## Pd<sub>2</sub>Si (palladium silicide) (P-62m), free-standing (0001) slab, 0.55 nm thick,, 3 atomic planes, Pd/Si termination top and bottom, bulk-truncated distance to the next Pd/Si layer 1.75 Å, 300 K, I ∥ [1-100]
PBEsol on rescaled r2SCAN geometries results
remark: not checked against measurements
ballistic conductance per width: 5.72 G₀/nm
ballistic conductance per cross-sectional area: 0.818 ×10¹⁵ S/m²
ratio to the bulk's ballistic conductance per area: 2.37
ratio to the bulk's conductivity (at the same constant relaxation time): 1.61

## TiSi<sub>2</sub> (titanium disilicide) (Cmcm), free-standing (110) slab, 0.8 nm thick,, atomic layers: 14, termination: Si on both faces, as-cut spacing to next Si layer: 0.40 Å, temperature: 300 K, transport direction: [1-10]
PBEsol on rescaled r2SCAN geometries results
remark: not checked against measurements
ballistic conductance per width (Fermi level shifted by -0.2 eV): 2.96 G₀/nm
ballistic conductance per width (Fermi level shifted by -0.1 eV): 3.28 G₀/nm
ballistic conductance per width (Fermi level shifted by +0.1 eV): 3.08 G₀/nm
ballistic conductance per width (Fermi level shifted by +0.2 eV): 2.37 G₀/nm

## IrSi (iridium monosilicide) (Pnma), free-standing (001) slab, 1.26 nm thick,, 16 atomic planes, Si termination top and bottom, bulk-truncated d<sub>12</sub>(Si–Ir) = 0.89 Å, 300 K, I ∥ [100]
r2SCAN results
remark: not checked against measurements
ballistic conductance per width (Fermi level shifted by -0.2 eV): 3.86 G₀/nm
ballistic conductance per width (Fermi level shifted by -0.1 eV): 3.26 G₀/nm
ballistic conductance per width (Fermi level shifted by +0.1 eV): 3.27 G₀/nm
ballistic conductance per width (Fermi level shifted by +0.2 eV): 3.54 G₀/nm

## Re (rhenium) (P6<sub>3</sub>/mmc), free-standing (10-11) slab, 0.42 nm thick,, 4 atomic planes, top and bottom Re-terminated and truncated 0.35 Å above the next plane, [11-2-3] transport at 300 K
PBEsol on rescaled r2SCAN geometries results
remark: not checked against measurements
ballistic conductance per width: 5.29 G₀/nm
ballistic conductance per cross-sectional area: 0.976 ×10¹⁵ S/m²
ratio to the bulk's ballistic conductance per area: 0.685
ratio to the bulk's conductivity (at the same constant relaxation time): 0.293

## AuAl2 (Fm-3m), free-standing 0.64 nm thick (110) film, 3 atomic layers, 300 K, current along [1-10]
r2SCAN results
remark: not checked against measurements
ballistic conductance per width: 5.89 G₀/nm
ballistic conductance per cross-sectional area: 0.717 ×10¹⁵ S/m²
ratio to the bulk's ballistic conductance per area: 1.01
ratio to the bulk's conductivity (at the same constant relaxation time): 0.798

## Ru<sub>2</sub>Al<sub>3</sub> (I4/mmm), free-standing (001) slab, 1.43 nm thick,, 10 atomic planes, Al termination top and bottom, bulk-truncated d<sub>12</sub>(Al–Ru) = 1.26 Å, 300 K, I ∥ [110]
r2SCAN results
remark: not checked against measurements
ballistic conductance per width: 8.99 G₀/nm
ballistic conductance per cross-sectional area: 0.488 ×10¹⁵ S/m²
ratio to the bulk's ballistic conductance per area: 0.950
ratio to the bulk's conductivity (at the same constant relaxation time): 1.10

## Ni (nickel) (Fm-3m), free-standing (111) slab, 1.4 nm thick,, 7-monolayer film, J ∥ [10-1], 300 K
r2SCAN on rescaled PBEsol geometries results
remark: not checked against measurements
ballistic conductance per width: 26.9 G₀/nm
ballistic conductance per cross-sectional area: 1.48 ×10¹⁵ S/m²
ratio to the bulk's ballistic conductance per area: 0.874
ratio to the bulk's conductivity (at the same constant relaxation time): 0.920
share of the ballistic conductance in the majority spin channel: 39 %

## TaSi<sub>2</sub> (tantalum disilicide) (P6<sub>2</sub>22), free-standing (0001) slab, 0.66 nm thick,, 3-monolayer film, J ∥ [10-10], 300 K
RPBE on rescaled r2SCAN geometries results
remark: not checked against measurements
ballistic conductance per width: 6.49 G₀/nm
ballistic conductance per cross-sectional area: 0.760 ×10¹⁵ S/m²
ratio to the bulk's ballistic conductance per area: 2.15
ratio to the bulk's conductivity (at the same constant relaxation time): 1.74

## Nb3Al (Pm-3n), free-standing 0.98 nm thick (100) film, 7 atomic layers, both faces Al/Nb-terminated, 300 K, current along the more conductive in-plane <100> axis
r2SCAN results
remark: not checked against measurements; magnetic here, unlike the bulk, perhaps spuriously; functionals differ widely on its moments
ballistic conductance per width (Fermi level shifted by -0.2 eV): 6.08 G₀/nm
ballistic conductance per width (Fermi level shifted by -0.1 eV): 5.07 G₀/nm
ballistic conductance per width (Fermi level shifted by +0.1 eV): 5.15 G₀/nm
ballistic conductance per width (Fermi level shifted by +0.2 eV): 4.83 G₀/nm

## Os2Al3 (I4/mmm), free-standing 3.09 nm thick (101) film, 51 atomic layers, both faces Al-terminated and cut 0.59 Å above the next Al layer, 300 K, current along [1-1-1]
PBEsol + non-self-consistent spin-orbit coupling on rescaled r2SCAN geometries results
remark: not checked against measurements; functionals differ widely on its moments; run without spin, though it may be magnetic
ballistic conductance per width: 7.44 G₀/nm
ballistic conductance per cross-sectional area: 0.186 ×10¹⁵ S/m²
ratio to the bulk's ballistic conductance per area: 0.646
ratio to the bulk's conductivity (at the same constant relaxation time): 0.427

## Ta<sub>2</sub>N (ditantalum nitride) (P-3m1), free-standing (0001) slab, 2.94 nm thick,, 18 atomic planes, Ta termination top and bottom, bulk-truncated d<sub>12</sub>(Ta–N) = 1.26 Å, 300 K, I ∥ [11-20]
PBEsol + non-self-consistent spin-orbit coupling on rescaled r2SCAN geometries results
remark: not checked against measurements
ballistic conductance per width (Fermi level shifted by -0.2 eV): 22.9 G₀/nm
ballistic conductance per width (Fermi level shifted by -0.1 eV): 20.2 G₀/nm
ballistic conductance per width (Fermi level shifted by +0.1 eV): 20.9 G₀/nm
ballistic conductance per width (Fermi level shifted by +0.2 eV): 21.4 G₀/nm

## Al<sub>3</sub>Ti (titanium trialuminide) (I4/mmm), free-standing (112) slab, 0.91 nm thick,, D022 structure, 4 atomic planes, 300 K, transport direction [11-1]
r2SCAN results
remark: not checked against measurements; magnetic here, unlike the bulk, perhaps spuriously; functionals differ widely on its moments
ballistic conductance per width (Fermi level shifted by -0.2 eV): 5.51 G₀/nm
ballistic conductance per width (Fermi level shifted by -0.1 eV): 4.39 G₀/nm
ballistic conductance per width (Fermi level shifted by +0.1 eV): 4.27 G₀/nm
ballistic conductance per width (Fermi level shifted by +0.2 eV): 4.71 G₀/nm

## CoSi (cobalt monosilicide) (P2<sub>1</sub>3), free-standing (111) slab, 1.77 nm thick,, asymmetric slab of 28 atomic layers, Co-terminated top surface cut 0.71 Å above the next Si layer, T = 300 K, transport along [1-21]
r2SCAN results
remark: not checked against measurements; magnetic here, unlike the bulk, perhaps spuriously; functionals differ widely on its moments
ballistic conductance per width (Fermi level shifted by -0.2 eV): 3.12 G₀/nm
ballistic conductance per width (Fermi level shifted by -0.1 eV): 1.92 G₀/nm
ballistic conductance per width (Fermi level shifted by +0.1 eV): 2.20 G₀/nm
ballistic conductance per width (Fermi level shifted by +0.2 eV): 3.68 G₀/nm

## ZrSi<sub>2</sub> (zirconium disilicide) (Cmcm), free-standing (110) slab, 1.19 nm thick,, atomic layers: 20, termination: Si on both faces, as-cut spacing to next Si layer: 0.37 Å, temperature: 300 K, transport direction: [001]
r2SCAN results
remark: not checked against measurements
ballistic conductance per width (Fermi level shifted by -0.2 eV): 4.58 G₀/nm
ballistic conductance per width (Fermi level shifted by -0.1 eV): 3.81 G₀/nm
ballistic conductance per width (Fermi level shifted by +0.1 eV): 4.33 G₀/nm
ballistic conductance per width (Fermi level shifted by +0.2 eV): 4.36 G₀/nm

## PtAl<sub>2</sub> (platinum dialuminide) (Fm-3m), free-standing (110) slab, 0.83 nm thick,, 4-monolayer film, J ∥ [001], 300 K
RPBE on rescaled r2SCAN geometries results
remark: not checked against measurements
ballistic conductance per width (Fermi level shifted by -0.2 eV): 6.93 G₀/nm
ballistic conductance per width (Fermi level shifted by -0.1 eV): 7.19 G₀/nm
ballistic conductance per width (Fermi level shifted by +0.1 eV): 6.11 G₀/nm
ballistic conductance per width (Fermi level shifted by +0.2 eV): 7.06 G₀/nm

## TiAl (P4/mmm), free-standing 3.01 nm thick (111) film, indices of the four-atom cell, 13 atomic layers, 300 K, current along [1-10]
PBEsol on rescaled r2SCAN geometries results
remark: not checked against measurements; functionals differ widely on its moments
ballistic conductance per width (Fermi level shifted by -0.2 eV): 24.4 G₀/nm
ballistic conductance per width (Fermi level shifted by -0.1 eV): 23.4 G₀/nm
ballistic conductance per width (Fermi level shifted by +0.1 eV): 22.6 G₀/nm
ballistic conductance per width (Fermi level shifted by +0.2 eV): 21.2 G₀/nm

## TaP (tantalum phosphide) (I4<sub>1</sub>md), free-standing (112) slab, 3.04 nm thick,, asymmetric slab of 28 atomic layers, Ta-terminated top surface, T = 300 K, transport along [1-10]
r2SCAN results
remark: not checked against measurements; magnetic here, unlike the bulk, perhaps spuriously; functionals differ widely on its moments
ballistic conductance per width: 3.84 G₀/nm
ballistic conductance per cross-sectional area: 0.0978 ×10¹⁵ S/m²
ratio to the bulk's ballistic conductance per area: 1.81
ratio to the bulk's conductivity (at the same constant relaxation time): 0.605
share of the ballistic conductance in the majority spin channel: 46 %

## MoP (P-6m2), free-standing 3.02 nm thick (0001) film, 19 atomic layers, both faces Mo-terminated, with 5.5 O atoms/nm² adsorbed in an ordered layer on the top face, 300 K, current along [1-100]
r2SCAN results
remark: not checked against measurements
ballistic conductance per width (Fermi level shifted by -0.2 eV): 21.1 G₀/nm
ballistic conductance per width (Fermi level shifted by -0.1 eV): 21.8 G₀/nm
ballistic conductance per width (Fermi level shifted by +0.1 eV): 20.4 G₀/nm
ballistic conductance per width (Fermi level shifted by +0.2 eV): 20.0 G₀/nm

## OsSi (Pm-3m), free-standing 0.83 nm thick (110) film, 4 atomic layers, 300 K, current along [001]
r2SCAN results
remark: not checked against measurements
ballistic conductance per width: 8.25 G₀/nm
ballistic conductance per cross-sectional area: 0.769 ×10¹⁵ S/m²
ratio to the bulk's ballistic conductance per area: 1.77
ratio to the bulk's conductivity (at the same constant relaxation time): 1.07

## RuSi (ruthenium monosilicide) (Pm-3m), free-standing (110) slab, 1.44 nm thick,, 7-monolayer film, J ∥ [001], 300 K
PBEsol on rescaled r2SCAN geometries results
remark: not checked against measurements
ballistic conductance per width: 13.0 G₀/nm
ballistic conductance per cross-sectional area: 0.700 ×10¹⁵ S/m²
ratio to the bulk's ballistic conductance per area: 1.54
ratio to the bulk's conductivity (at the same constant relaxation time): 1.10

## PtAl (P213), free-standing 3.9 nm thick (100) film, 32 atomic layers, both faces Al/Pt-terminated and cut 0.92 Å above the next Al/Pt layer, 300 K, current along the less conductive in-plane <100> axis
RPBE on rescaled r2SCAN geometries results
remark: not checked against measurements
ballistic conductance per width (Fermi level shifted by -0.2 eV): 16.3 G₀/nm
ballistic conductance per width (Fermi level shifted by -0.1 eV): 11.9 G₀/nm
ballistic conductance per width (Fermi level shifted by +0.1 eV): 8.62 G₀/nm
ballistic conductance per width (Fermi level shifted by +0.2 eV): 8.71 G₀/nm

## Ti (titanium) (P6<sub>3</sub>/mmc), free-standing (10-10) slab, 1.27 nm thick,, 10 atomic planes, top and bottom Ti-terminated and truncated 0.85 Å above the next plane, [0001] transport at 300 K
PBEsol on rescaled r2SCAN geometries results
remark: not checked against measurements; functionals differ widely on its moments
ballistic conductance per width: 9.46 G₀/nm
ballistic conductance per cross-sectional area: 0.583 ×10¹⁵ S/m²
ratio to the bulk's ballistic conductance per area: 0.790
ratio to the bulk's conductivity (at the same constant relaxation time): 0.469
share of the ballistic conductance in the majority spin channel: 55 %

## RhSi (rhodium silicide) (Pnma), free-standing (010) slab, 0.77 nm thick,, 5-monolayer film, J ∥ [100], 300 K
PBEsol + non-self-consistent spin-orbit coupling on rescaled r2SCAN geometries results
remark: not checked against measurements; functionals differ widely on its moments
ballistic conductance per width (Fermi level shifted by -0.2 eV): 2.88 G₀/nm
ballistic conductance per width (Fermi level shifted by -0.1 eV): 3.62 G₀/nm
ballistic conductance per width (Fermi level shifted by +0.1 eV): 2.57 G₀/nm
ballistic conductance per width (Fermi level shifted by +0.2 eV): 2.94 G₀/nm

## OsAl (Pm-3m), free-standing (110) slab, 2.33 nm thick,, 11-monolayer film, J ∥ [001], 300 K
RPBE on rescaled r2SCAN geometries results
remark: not checked against measurements
ballistic conductance per width (Fermi level shifted by -0.2 eV): 35.0 G₀/nm
ballistic conductance per width (Fermi level shifted by -0.1 eV): 34.6 G₀/nm
ballistic conductance per width (Fermi level shifted by +0.1 eV): 32.6 G₀/nm
ballistic conductance per width (Fermi level shifted by +0.2 eV): 29.9 G₀/nm